InGaZnO₄ in the amorphous state, Ga atom (bonded to 4 O; 3.55 Å from the defect) at an O vacancy holding two H (charge +2; as one H on metal and a hydroxyl; the missing O was bonded to 2 In and 1 Zn; nearest metals In at 2.0 Å, In at 2.3 Å, Zn at 2.7 Å, Ga at 3.4 Å and Ga at 3.6 Å) by r2SCAN meta-GGA (remark: not checked against measurements; a learned potential made the glass; the structure isn't a minimum in HSE06; without the cell's charged background, about 0.2 eV higher per unit of positive charge; with the core hole its sign may differ) → Ga 1s binding energy shift in the initial-state approximation, relative to the Ga mean in the pristine film -0.21 eV, ΔE_B(Ga 1s, initial state) with respect to the same site in the defect-free cell -0.15 eV